First-principles data

Compound & Space group & Functional & Remark & E$_f$ [eV per atom] \\
\hline
FeMnGe & Pnma, no. 62 & DFT-r2SCAN & doubtful: it includes the strain energy of another functional's geometry & -0.16 \\